Simulation summary

Compound; Symmetry; Theory; Unscreened intraband plasma energy [eV]; Lowest plasmon energy [eV]; Total solar absorptance of an opaque surface [%]; Luminous transmittance of a 10 nm thick film [%]; Hyperbolic bandwidth [eV]; ⟨ε2^inter⟩ (800–2500 nm)
intermetallic Y2NbNi9; P4/mmm; r2SCAN meta-GGA; 3.15; 14.59; 41; 12; 0.00; 23